Simulation summary

[DFT (r2SCAN)] oxygen-doped GaSb (F-43m) with a dopant concentration of 5.5×10²⁰ atoms/cm³ (3.12% of the antimony replaced), periodic array of neutral dopants, at the undoped r2SCAN+rVV10 lattice, a competing form, site symmetry -43m (remark: not checked against measurements): total-energy difference from the preferred dopant configuration with site point group 3m = 0.12 eV, ⟨d_NN⟩ around O = 2.185 Å, off-site displacement of the oxygen atom = 0.00 Å